DFT results

triclinic C12H13N3O4S in #2 by r2SCAN+rVV10 => mean Bader basin volume V_Bader of C 8.7 Å3, mean Bader basin volume V_Bader of H 5.8 Å3, mean Bader basin volume V_Bader of O 15.9 Å3, mean Bader basin volume V_Bader of N 10.4 Å3, mean Bader basin volume V_Bader of S 31.9 Å3
tetragonal MoFr2F6 in #139 by r2SCAN+U => mean Bader basin volume V_Bader of Fr 40.1 Å3, mean Bader basin volume V_Bader of Mo 10.2 Å3, mean Bader basin volume V_Bader of F 16.7 Å3